{"formula": "hexagonal Pd2Ge", "sg": "P-62m", "xc": "DFT-r2SCAN", "average linear thermal expansion coefficient at 1000 K [10⁻⁶/K]": 14.9}